Calculated properties

When ion-pair production in the gas phase (e + ZnClI → ZnCl⁺ + I⁻ + e) is calculated with CCSD(T)//ωB97X-D3(BJ) (remark: not checked against measurements), the thermochemical threshold energy at 0 K is 9.22 eV.

We ran r2SCAN+rVV10//rev-vdW-DF2 on the decomposition of surface-bound WI3 to surface-bound WI2 and iodine adatom on W(110) (remark: this method puts whole depositions too far uphill; a bond is so stretched that an adsorbate may be little more than its pieces) and found that its reaction energy (each species adsorbed separately) is -0.46 eV.

When the (O_i + O_i) complex in o-HfO2 [Pca21, no. 29] (lowest-energy configuration for each charge state) is calculated with DD-r2SCAN (remark: not checked against measurements), the transition level above valence band (0/-2) is 2.63 eV, the pressure coefficient of the transition level's height above the valence band (0/-2) is 5 meV/GPa and the pressure coefficient of the transition level's depth below the conduction band (0/-2) is 6 meV/GPa.

We ran ωB97X-D3(BJ) on the gas-phase reaction Ru(C2H5)Cp(CO)2 + Si(O)(OSiH3)3 → Ru(C2H4)Cp(CO)2 + Si(OH)(OSiH3)3 (second reactant: a molecular model of a non-bridging oxygen, which is an Si-O radical; surface modeled: silica) and found that its C-H distance (reacting bond in the first reactant) is 1.10 Å, its C-H Mayer bond order (reacting bond in the first reactant) is 0.97, its Hirshfeld charge on the Ru in the first reactant is 0.33 e and its Hirshfeld charge on the C at the reaction site in the first reactant is -0.14 e.

When the gas-phase dissociative ionization e⁻ + Mg(iPr-amd)2 → Mg(iPr-amd)⁺ + iPr-amd + 2 e⁻ (iPr-amd: N,N'-diisopropylacetamidinato) is calculated with PBE0-D3(BJ)//ωB97X-D3(BJ) (remark: not checked against measurements), the thermochemical threshold energy at 0 K is 10.15 eV.

We ran rev-vdW-DF2 on r2SCAN+rVV10 geometries on the reaction Si-O + HCl → Si-Cl + H-O of one molecule with one Si-O bond in OSG (SiCOH) with one methyl group per Si atom (modeled as Si22C22O33H66) (at a typical Si–O–Si linkage of 133°, breaking bond 1.63 Å, target Si bonded to 3 O and 1 C, leaving O to 2 Si) (remark: the same calculation in r2SCAN+rVV10 missed its lab check on reaction energies; the glass is a bond-switching model) and found that its reaction energy (from the free gas and the empty glass, negative if favourable) is 0.31 eV.

We ran r2SCAN with semicore states on an O atom (bonded to 3 In and 1 Ga at 1.89 to 2.36 Å) in non-crystalline In–Ga–Zn oxide with [In]:[Ga]:[Zn] = 2:2:1 (quenched sample no. 3, free of defects) (remark: such values missed their lab check; a learned potential made the glass) and found that its quadrupole coupling C_Q of ¹⁷O is 4.57 MHz.

We ran r2SCAN+rVV10 on the reaction [C2H5O]* + Hf(NMe2)4 → NMe2* + [C2H5O]Hf(NMe2)3 (Hf(NMe2)4 = tetrakis(dimethylamido)hafnium) at a full inhibitor layer of ethanol (bound by EtOH → C2H5O* + ½ H2; 5.9 per nm²), less one molecule per cell, on Mo(110) (clean surface) (1.54 nm² surface unit cell) (remark: not checked against measurements; the reference layer relaxed to a lower form; the top may be a constrained point on the way into the layer) and found that its transition-state energy (relative to the separated reactants) is 1.77 eV.

When cerium-doped HfO2, monoclinic P21/c polymorph, 6.25% cation-site doping (on a (001) polar-phase template at +2% epitaxial strain, in its own energetically favored orientation, one Hf30Ce2O64 quasirandom configuration) is calculated with r2SCAN+rVV10, the effective coordination number of Ce is 6.6, the mean bond length of Ce is 2.244 Å, the effective coordination number of Hf is 6.7, the mean bond length of Hf is 2.127 Å, the effective coordination number of O is 3.4 and the mean bond length of O is 2.135 Å.

We ran r²SCAN on a free-standing 1.22 nm diameter [111] nanowire of Ir [Fm-3m] (55 atoms per repeat) (remark: this method missed its lab check on elements' work functions) and found that its work function is 4.94 eV.

When the point defect N_i in cubic GaAs (in the lowest-energy configuration along its migration path) is calculated with HSE06 (remark: the same calculation in r2SCAN missed its lab check), the lowest principal value of the elastic dipole (positive if it expands the crystal) (charge 0) is -3.3 eV, the middle principal value of the elastic dipole (positive if it expands the crystal) (charge 0) is 6.5 eV and the highest principal value of the elastic dipole (positive if it expands the crystal) (charge 0) is 11.7 eV.

We ran r²SCAN on Si-site Se at the (111) ESF in SiC [F-43m, no. 216] (q = 0) (remark: the charge may not stay on the guest) and found that its Bader charge of Se (on the site nearest the fault plane) is 0.68 e, its distance from Se to its nearest atom (on the site nearest the fault plane) is 1.986 Å, its Bader charge of Se (far from the fault) is 0.77 e, its distance from Se to its nearest atom (far from the fault) is 1.942 Å and its relaxation volume (far from the fault) is 2.3 Å³.